DFT results

cassiterite (SnO2), magnesium interstitial
functional: r2SCAN
Bader charge of the Mg atom in charge state +2: 1.73 e